Computed values

monoclinic CdAuP$_{3}$ (C2/m), under biaxial strain of -1% in the (010) plane by PBEsol → volume 20 Å3/atom